HSE06 (partly with r2SCAN force constants) + T-matrix and Boltzmann transport run on ZnInGaO4 in R3m, Mn on Zn's site, ordered model, charge +1, 4 unpaired electrons, no free-carrier scattering, 1e20 defects/cm³ (remark: the same calculation in r2SCAN missed its lab check on dopants that give free carriers; the defect's scattering is probably a little low; leaves out scattering by the defect's spin or reorientation; the real, disordered material conducts heat much less well) finished: avg. phonon-defect scattering rate (ΔIFC only, f = 0.5 THz) = 0.011 ns⁻¹, avg. phonon-defect scattering rate (ΔIFC only, f = 1 THz) = 0.18 ns⁻¹, avg. phonon-defect scattering rate (ΔIFC only, f = 1.5 THz) = 1.1 ns⁻¹, avg. phonon-defect scattering rate (ΔIFC only, f = 2 THz) = 3.2 ns⁻¹, avg. phonon-defect scattering rate (ΔIFC only, f = 3 THz) = 51 ns⁻¹, avg. phonon-defect scattering rate (ΔIFC only, f = 4 THz) = 35 ns⁻¹
HSE06 (partly with r2SCAN force constants) + T-matrix and Boltzmann transport run on beta-gallia, K_Ga, octahedral Ga position, defect charge -2, N_defect = 1 x 10^20 cm^-3, carrier scattering of phonons omitted (remark: the same calculation in r2SCAN missed its lab check on dopants that give free carriers; the defect's scattering is probably a little low; the longest shear waves are probably too slow) finished: avg. phonon-defect scattering rate (ΔIFC only, f = 1 THz) = 0.65 ns⁻¹
HSE06 (partly with r2SCAN force constants) + T-matrix and Boltzmann transport run on zinc-blende GeSi in F-43m, Ir on Si's site, ordered model, charge +1, no free-carrier scattering, 1e20 defects/cm³ (remark: the same calculation in r2SCAN missed its lab check on dopants that give free carriers; from a small supercell, whose images affect the defect strongly; the real, disordered material conducts heat much less well) finished: avg. phonon-defect scattering rate (ΔIFC only, f = 0.5 THz) = 0.0067 ns⁻¹, avg. phonon-defect scattering rate (ΔIFC only, f = 1 THz) = 0.10 ns⁻¹, avg. phonon-defect scattering rate (ΔIFC only, f = 1.5 THz) = 0.50 ns⁻¹, avg. phonon-defect scattering rate (ΔIFC only, f = 2 THz) = 1.7 ns⁻¹, avg. phonon-defect scattering rate (ΔIFC only, f = 3 THz) = 42 ns⁻¹, avg. phonon-defect scattering rate (ΔIFC only, f = 4 THz) = 45 ns⁻¹
r2SCAN + T-matrix and Boltzmann transport run on zinc-blende ZnSe in F-43m, In on Zn's site, charge +1, no free-carrier scattering, 1e20 defects/cm³ (remark: this method missed its lab check on dopants that give free carriers; the defect's scattering is probably a little low) finished: avg. phonon-defect scattering rate (ΔIFC only, f = 0.5 THz) = 0.0075 ns⁻¹, avg. phonon-defect scattering rate (ΔIFC only, f = 1 THz) = 0.18 ns⁻¹, avg. phonon-defect scattering rate (ΔIFC only, f = 1.5 THz) = 1.6 ns⁻¹, avg. phonon-defect scattering rate (ΔIFC only, f = 2 THz) = 16 ns⁻¹, avg. phonon-defect scattering rate (ΔIFC only, f = 3 THz) = 7.0 ns⁻¹
HSE06 (partly with r2SCAN force constants) + T-matrix and Boltzmann transport run on zinc(II) oxide, Sr_Zn, with 1 × 10²⁰ cm⁻³ of charge-neutral defects (remark: the same calculation in r2SCAN missed its lab check) finished: avg. phonon-defect scattering rate (ΔIFC only, f = 1.5 THz) = 9.6 ns⁻¹, avg. phonon-defect scattering rate (ΔIFC only, f = 2 THz) = 70 ns⁻¹, avg. phonon-defect scattering rate (ΔIFC only, f = 3 THz) = 51 ns⁻¹, avg. phonon-defect scattering rate (ΔIFC only, f = 4 THz) = 30 ns⁻¹
HSE06 (partly with r2SCAN force constants) + T-matrix and Boltzmann transport run on diamond cubic Si in Fd-3m, Br on Si's site, charge +2, 1 unpaired electron, no free-carrier scattering, 1e20 defects/cm³ (remark: the same calculation in r2SCAN missed its lab check on dopants that give free carriers; leaves out scattering by the defect's spin or reorientation; from a small supercell, whose images affect the defect strongly; rough, as an atom is too loosely held to be harmonic) finished: avg. phonon-defect scattering rate (ΔIFC only, f = 1 THz) = 0.79 ns⁻¹, avg. phonon-defect scattering rate (ΔIFC only, f = 1.5 THz) = 5.3 ns⁻¹, avg. phonon-defect scattering rate (ΔIFC only, f = 2 THz) = 33 ns⁻¹, avg. phonon-defect scattering rate (ΔIFC only, f = 3 THz) = 99 ns⁻¹, avg. phonon-defect scattering rate (ΔIFC only, f = 4 THz) = 140 ns⁻¹, avg. phonon-defect scattering rate (ΔIFC only, f = 6 THz) = 87 ns⁻¹
r2SCAN + T-matrix and Boltzmann transport run on bixbyite indium sesquioxide in Ia-3, Cd_In, 1 × 10²⁰ cm⁻³ defects in the -1 charge state on C2 indium sites, excluding phonon scattering by free carriers (remark: this method missed its lab check on dopants that give free carriers; the defect's scattering is probably a little low) finished: avg. phonon-defect scattering rate (ΔIFC only, f = 0.5 THz) = 0.0043 ns⁻¹, avg. phonon-defect scattering rate (ΔIFC only, f = 1 THz) = 0.074 ns⁻¹, avg. phonon-defect scattering rate (ΔIFC only, f = 1.5 THz) = 0.47 ns⁻¹, avg. phonon-defect scattering rate (ΔIFC only, f = 2 THz) = 2.4 ns⁻¹, avg. phonon-defect scattering rate (ΔIFC only, f = 3 THz) = 22 ns⁻¹, avg. phonon-defect scattering rate (ΔIFC only, f = 4 THz) = 23 ns⁻¹
r2SCAN + T-matrix and Boltzmann transport run on MgO in Fm-3m, As on Mg's site, neutral, 1 unpaired electron, 1e20 defects/cm³ (remark: this method missed its lab check; leaves out scattering by the defect's spin or reorientation) finished: avg. phonon-defect scattering rate (ΔIFC only, f = 2 THz) = 1.5 ns⁻¹, avg. phonon-defect scattering rate (ΔIFC only, f = 3 THz) = 9.2 ns⁻¹, avg. phonon-defect scattering rate (ΔIFC only, f = 4 THz) = 38 ns⁻¹, avg. phonon-defect scattering rate (ΔIFC only, f = 6 THz) = 120 ns⁻¹, avg. phonon-defect scattering rate (ΔIFC only, f = 8 THz) = 120 ns⁻¹, avg. phonon-defect scattering rate (ΔIFC only, f = 12 THz) = 160 ns⁻¹
HSE06 (partly with r2SCAN force constants) + T-matrix and Boltzmann transport run on rutile stannic oxide in P42/mnm, S_O, with 1 × 10²⁰ cm⁻³ of charge-neutral defects (remark: the same calculation in r2SCAN missed its lab check) finished: avg. phonon-defect scattering rate (ΔIFC only, f = 1.5 THz) = 0.73 ns⁻¹, avg. phonon-defect scattering rate (ΔIFC only, f = 2 THz) = 3.0 ns⁻¹, avg. phonon-defect scattering rate (ΔIFC only, f = 3 THz) = 53 ns⁻¹, avg. phonon-defect scattering rate (ΔIFC only, f = 4 THz) = 56 ns⁻¹, avg. phonon-defect scattering rate (ΔIFC only, f = 6 THz) = 62 ns⁻¹, avg. phonon-defect scattering rate (ΔIFC only, f = 8 THz) = 80 ns⁻¹
HSE06 (partly with r2SCAN force constants) + T-matrix and Boltzmann transport run on 3C-silicon carbide in F-43m, Na_C, defect charge +2, spin moment 1 μB, off-site Na configuration, n_def = 1×10²⁰ cm⁻³, scattering by free carriers excluded (remark: the same calculation in r2SCAN missed its lab check on dopants that give free carriers; the defect's scattering is probably a little low; leaves out scattering by the defect's spin or reorientation; from a small supercell, whose images affect the defect strongly; rough, as an atom is too loosely held to be harmonic) finished: avg. phonon-defect scattering rate (ΔIFC only, f = 2 THz) = 53 ns⁻¹, avg. phonon-defect scattering rate (ΔIFC only, f = 3 THz) = 31 ns⁻¹, avg. phonon-defect scattering rate (ΔIFC only, f = 4 THz) = 54 ns⁻¹, avg. phonon-defect scattering rate (ΔIFC only, f = 6 THz) = 110 ns⁻¹, avg. phonon-defect scattering rate (ΔIFC only, f = 8 THz) = 160 ns⁻¹, avg. phonon-defect scattering rate (ΔIFC only, f = 12 THz) = 150 ns⁻¹
r2SCAN + T-matrix and Boltzmann transport run on beta-silicon nitride in P63/m, S_N, N site at Wyckoff 2c (3-fold axis), q = -1, without phonon–carrier scattering, defect density 1e20 cm⁻³ (remark: this method missed its lab check on dopants that give free carriers; the defect's scattering is probably a little low; this method makes the pure crystal's conductivity far too high) finished: avg. phonon-defect scattering rate (ΔIFC only, f = 2 THz) = 0.52 ns⁻¹, avg. phonon-defect scattering rate (ΔIFC only, f = 3 THz) = 7.6 ns⁻¹, avg. phonon-defect scattering rate (ΔIFC only, f = 4 THz) = 9.5 ns⁻¹, avg. phonon-defect scattering rate (ΔIFC only, f = 6 THz) = 140 ns⁻¹, avg. phonon-defect scattering rate (ΔIFC only, f = 8 THz) = 140 ns⁻¹, avg. phonon-defect scattering rate (ΔIFC only, f = 12 THz) = 130 ns⁻¹
HSE06 (partly with r2SCAN force constants) + T-matrix and Boltzmann transport run on gallium(III) nitride, Cu_Ga, neutral defect with 2 unpaired electrons, concentration 1 × 10²⁰ cm⁻³ (remark: the same calculation in r2SCAN missed its lab check; leaves out scattering by the defect's spin or reorientation; rough, as its electronic state depends on the k-points) finished: avg. phonon-defect scattering rate (ΔIFC only, f = 1 THz) = 0.27 ns⁻¹, avg. phonon-defect scattering rate (ΔIFC only, f = 1.5 THz) = 1.5 ns⁻¹, avg. phonon-defect scattering rate (ΔIFC only, f = 2 THz) = 5.7 ns⁻¹, avg. phonon-defect scattering rate (ΔIFC only, f = 3 THz) = 47 ns⁻¹, avg. phonon-defect scattering rate (ΔIFC only, f = 4 THz) = 68 ns⁻¹, avg. phonon-defect scattering rate (ΔIFC only, f = 6 THz) = 44 ns⁻¹
PBEsol (partly with r2SCAN force constants) + T-matrix and Boltzmann transport run on aluminum antimonide, Hf_Al, +1 charge state, 1 × 10²⁰ defects per cm³, excluding phonon scattering by free carriers (remark: the same calculation in r2SCAN missed its lab check on dopants that give free carriers; the defect's scattering is probably a little low) finished: avg. phonon-defect scattering rate (ΔIFC only, f = 0.5 THz) = 0.25 ns⁻¹, avg. phonon-defect scattering rate (ΔIFC only, f = 1 THz) = 6.9 ns⁻¹, avg. phonon-defect scattering rate (ΔIFC only, f = 1.5 THz) = 98 ns⁻¹, avg. phonon-defect scattering rate (ΔIFC only, f = 2 THz) = 60 ns⁻¹, avg. phonon-defect scattering rate (ΔIFC only, f = 3 THz) = 14 ns⁻¹
HSE06 (partly with r2SCAN force constants) + T-matrix and Boltzmann transport run on diamond (carbon), Ca_C, with 1 × 10²⁰ cm⁻³ of charge-neutral defects (remark: the same calculation in r2SCAN missed its lab check; rough, as its electronic state depends on the k-points) finished: avg. phonon-defect scattering rate (ΔIFC only, f = 4 THz) = 0.89 ns⁻¹, avg. phonon-defect scattering rate (ΔIFC only, f = 6 THz) = 5.7 ns⁻¹, avg. phonon-defect scattering rate (ΔIFC only, f = 8 THz) = 29 ns⁻¹, avg. phonon-defect scattering rate (ΔIFC only, f = 12 THz) = 210 ns⁻¹, avg. phonon-defect scattering rate (ΔIFC only, f = 16 THz) = 200 ns⁻¹, avg. phonon-defect scattering rate (ΔIFC only, f = 24 THz) = 140 ns⁻¹
PBEsol (partly with r2SCAN force constants) + T-matrix and Boltzmann transport run on zinc telluride, N_Te, -1 charge state, 1 × 10²⁰ defects per cm³, excluding phonon scattering by free carriers (remark: the same calculation in r2SCAN missed its lab check on dopants that give free carriers; the defect's scattering is probably a little low) finished: avg. phonon-defect scattering rate (ΔIFC only, f = 0.5 THz) = 0.064 ns⁻¹, avg. phonon-defect scattering rate (ΔIFC only, f = 1 THz) = 2.5 ns⁻¹, avg. phonon-defect scattering rate (ΔIFC only, f = 1.5 THz) = 34 ns⁻¹, avg. phonon-defect scattering rate (ΔIFC only, f = 2 THz) = 81 ns⁻¹
PBEsol (partly with r2SCAN force constants) + T-matrix and Boltzmann transport run on zinc-blende boron phosphide, Ti_i, charge state +1, 3 unpaired electrons, free-carrier scattering neglected, defect concentration 1 × 10²⁰ cm⁻³ (remark: the same calculation in r2SCAN missed its lab check on dopants that give free carriers; leaves out scattering by the defect's spin or reorientation) finished: avg. phonon-defect scattering rate (ΔIFC only, f = 1.5 THz) = 0.039 ns⁻¹, avg. phonon-defect scattering rate (ΔIFC only, f = 2 THz) = 0.13 ns⁻¹, avg. phonon-defect scattering rate (ΔIFC only, f = 3 THz) = 0.69 ns⁻¹, avg. phonon-defect scattering rate (ΔIFC only, f = 4 THz) = 2.4 ns⁻¹, avg. phonon-defect scattering rate (ΔIFC only, f = 6 THz) = 26 ns⁻¹, avg. phonon-defect scattering rate (ΔIFC only, f = 8 THz) = 130 ns⁻¹
PBEsol (partly with r2SCAN force constants) + T-matrix and Boltzmann transport run on indium(III) arsenide, Al_i, +3 charge state, 1 × 10²⁰ defects per cm³, excluding phonon scattering by free carriers (remark: the same calculation in r2SCAN missed its lab check on dopants that give free carriers; the defect's scattering is probably a little low; the host's gap nearly or wholly closes in this functional) finished: avg. phonon-defect scattering rate (ΔIFC only, f = 0.5 THz) = 0.054 ns⁻¹, avg. phonon-defect scattering rate (ΔIFC only, f = 1 THz) = 10 ns⁻¹, avg. phonon-defect scattering rate (ΔIFC only, f = 1.5 THz) = 79 ns⁻¹, avg. phonon-defect scattering rate (ΔIFC only, f = 2 THz) = 63 ns⁻¹